[optB88-vdW//rev-vdW-DF2] reaction RhCp(CO)2* → Rh(CO)2* + (Cp)* on Rh(211) precovered with 11.2 H per nm², 1.78 nm² surface supercell (remark: the same calculation in rev-vdW-DF2 missed its lab check on clean surfaces' barriers; only an estimate, as no saddle converged): transition-state level on the energy profile, with the gas-phase reactant as zero = -2.76 eV
[optB88-vdW//rev-vdW-DF2] dissociation of adsorbed AlI3 into adsorbed AlI2 and I on CH2CHCH2-precovered Al/Ni-terminated NiAl(110) (3.2 CH2CHCH2/nm²), 0.94 nm² surface supercell (remark: the same calculation in rev-vdW-DF2 missed its lab check on clean surfaces' barriers; the surface itself rearranges): transition-state level on the energy profile, with the gas-phase reactant as zero = -1.33 eV
[RPBE//rev-vdW-DF2] the reaction chd* → cyclo[CH2CHCHCHCHCH]* + H* on Ru(0001) precovered with 2.9 tmm per nm², 1.02 nm² cell, chd: 1,3-cyclohexadiene, tmm: trimethylenemethane: transition-state level on the energy profile, with the gas-phase reactant as zero = 3.55 eV
[rev-vdW-DF2] reaction IrCp(CO)2* → Ir(cyclo[CCHCHCHCH])(CO)2* + H* on Ir(111) precovered with 3.7 NH per nm², 1.61 nm² surface supercell (remark: this method missed its lab check on clean surfaces' barriers; the layer has a lower arrangement that the search missed; the layer rearranges into a higher form than its reference, and a lower one may exist; the search may have missed a lower arrangement of the layer): transition-state level on the energy profile, with the gas-phase reactant as zero = -2.05 eV, TS energy shift, covered minus clean surface, gas-referenced = 0.81 eV
[rev-vdW-DF2] Cu(hfac)(cod)* → Cu(cyclo[CCH2CH2CHCHCH2CH2CH])(hfac)* + H* on Al-terminated θ-CuAl2(001) at 1.6 CH3CH(CH2)CH3 per nm² precoverage, 1.83 nm² cell, cod: 1,5-cyclooctadiene, hfac: hexafluoroacetylacetonate (remark: this method missed its lab check on clean surfaces' barriers; the layer has a lower arrangement that the search missed; the barrier may be too high, as the path starts above the reactants' lowest state; the barrier may be too low, as DFT didn't follow the whole path): transition-state level on the energy profile, with the gas-phase reactant as zero = -2.38 eV
[rev-vdW-DF2] decomposition of surface-bound CH3OH to surface-bound CH3O and H on Mo(321) with 3.6 coadsorbed N(CH3)2 per nm², 1.11 nm² surface supercell (remark: this method missed its lab check on clean surfaces' barriers; any barrier to entering the layer is left out): transition-state level on the energy profile, with the gas-phase reactant as zero = -0.16 eV
[r2SCAN+rVV10//rev-vdW-DF2] WF5–F bond-breaking step WF6* → WF5* + F* on Si-terminated t-WSi2(112) with 3.2 N(CH3)2 nm⁻² preadsorbed, 1.24 nm² surface supercell (remark: the same calculation in rev-vdW-DF2 missed its lab check on clean surfaces' barriers; any barrier to entering the layer is left out): transition-state level on the energy profile, with the gas-phase reactant as zero = -1.06 eV
[RPBE//rev-vdW-DF2] the reaction SiH3CH3* → CH3* + SiH3* on Si-terminated CoSi2(111) precovered with 2.7 Me-amd per nm², 1.49 nm² cell, Me-amd: N,N'-dimethylacetamidinate (remark: the layer has a lower arrangement that the search missed; counts from the reactant's rearranged layer; the top may be too high, as its layer is in a higher form than the reactant's; the barrier may be too low, as DFT didn't follow the whole path): transition-state level on the energy profile, with the gas-phase reactant as zero = 2.56 eV
[rev-vdW-DF2] the reaction Ti(CH3)Cl3* → Ti(CH2)Cl3* + H* on Al-terminated Al3Ti(110) precovered with 10.0 Cl per nm², 1.4 nm² cell (remark: this method missed its lab check on clean surfaces' barriers; the layer has a lower arrangement that the search missed; the surface itself rearranges; the layer rearranges into a higher form than its reference, and a lower one may exist; may include a further rebuilding of the surface; a lower path may have been missed): transition-state level on the energy profile, with the gas-phase reactant as zero = 1.83 eV
[rev-vdW-DF2] the reaction AlH3(N(CH3)3)* → AlH3* + N(CH3)3* on Al/Rh-terminated RhAl(110) precovered with 15.8 Al per nm², 1.01 nm² cell (remark: this method missed its lab check on clean surfaces' barriers; the barrier may be too high, as the path starts above the reactants' lowest state; the surface itself rearranges): transition-state level on the energy profile, with the gas-phase reactant as zero = -0.48 eV, TS energy shift, covered minus clean surface, gas-referenced = 1.80 eV
[RPBE//rev-vdW-DF2] MoBr3–Br bond-breaking step MoBr4* → MoBr3* + Br* on Si-terminated t-MoSi2(112) with 6.5 CH3 nm⁻² preadsorbed, 1.24 nm² surface supercell (remark: the layer has a lower arrangement that the search missed; the surface itself rearranges; the layer rearranges into a higher form than its reference, and a lower one may exist; may include a further rebuilding of the surface): transition-state level on the energy profile, with the gas-phase reactant as zero = 3.84 eV
[RPBE//rev-vdW-DF2] dissociation of adsorbed TiCl4 into adsorbed TiCl3 and Cl on the Si-terminated C54-TiSi2(111) surface precovered with 8.8 CH3/nm², 1.36 nm² surface supercell (remark: the surface itself rearranges; may include a further rebuilding of the surface): transition-state level on the energy profile, with the gas-phase reactant as zero = 2.58 eV